First-principles data

PBE run on LiAl(CO3)2 [R-3], compare: mixture finished: band gap in PBE = 4.71 eV